Computed values

HSE06 hybrid DFT predicts that Ba3Y2O5Se (P4/mmm) has a calculated min. direct gap of 3.71 eV.